Simulation summary

| formula | symmetry | system | functional | remark | result |
|---|---|---|---|---|---|
| CsCl3 | R-3m | - | MACE-MPA-0+D3(BJ) (machine-learned potential) | - | heat of formation -1.25 eV atom⁻¹ |
| Hg1 S3 Te1 Zn3 | R3m | -1.6% uniaxial strain parallel to [11̄00] | r2SCANh+SOC | doubtful | computed direct gap Eg,dir 0.387 eV |
| Cd1 F6 In1 Rb1 | P312 | - | DFT (r2SCAN) | - | computed direct gap Eg,dir 5.160 eV |
| Ag5 Sr1 | F4̄3m | - | vdW-DF | - | average DOS within approximately ±0.2 eV of the Fermi level 0.430 states/eV per atom |
| Al1 Ga2 Ir3 | P4/mmm | under biaxial strain of +1.5% in the (001) plane | DFT (PBEsol) | - | volume 13.8 Å3/atom |
| N4 Ta2 Ti1 Zr1 | Cmmm | - | hybrid DFT (HSE06) | doubtful: the k-mesh, or the interpolation on it, may be too coarse | average DOS within approximately ±0.2 eV of the Fermi level 0.329 states/eV per atom |
| Ag1 Al1 Se4 Si1 | I4̄ | - | hybrid DFT (HSE06) | - | lowest zone-center optical phonon frequency (negative if imaginary) 50.67 cm^-1 |
| Al3 Ga1 Nb4 Zr4 | Amm2 | - | PET-MAD-S 1.6 (machine-learned potential) | doubtful: the cell and its end members may not have kept one structure | enthalpy of mixing ΔH_mix from the I4/mmm end members ZrNbGa and ZrNbAl -1.509 meV/atom |
| Mo1 Si8 Ta1 W2 | Cmmm | - | DFT (LDA) | - | average DOS within approximately ±0.4 eV of the Fermi level 0.203 states/eV per atom |
| B1 In1 Ti2 Zr1 | P4/mmm | - | DFT (PBEsol) | - | volume 17.1 Å3/atom |
| α-V₂O₅ | Pmmn | - | HSE06+BSE | - | binding energy E_bind of the lowest momentum-direct exciton 1.209 eV; lowest bright exciton energy 2.989 eV |
| BaSrCdSb2 | Cm | - | DFT (PBEsol) | - | harmonic mean of the directional hole effective masses 0.219 m₀; Voigt–Reuss–Hill shear modulus 18.41 GPa; modulus of elasticity (Hill average) 46.65 GPa; maximum zone-centre phonon frequency ω_max of the modelled cell 147.0 cm^-1; enthalpy of mixing ΔH_mix from the Cmc21 end members Ba₂CdSb₂ and Sr₂CdSb₂ 4.422 meV/atom; ν (Hill average) 0.267 |